Simulation summary

clean m-HfO2(-111), surface O atom (bonded to 2 Hf, and to Al of the adsorbate; level with the adsorbate-free surface's top heavy atom) beside intact adsorbed AlCl3, 0.76 nm⁻² coverage; r2SCAN ΔSCF on r2SCAN+rVV10 geometries (remark: its lab check passed, but had no case like this); O 1s BE (vs. E_vac of the adsorbate-free surface, one-point calibration to experiment): 535.59 eV; O 1s core-level shift with respect to the substrate line: 0.11 eV; O 1s XPS shift due to initial-state effects, measured from the substrate's own peak: -0.41 eV; O 1s final-state shift vs. the substrate line: 0.52 eV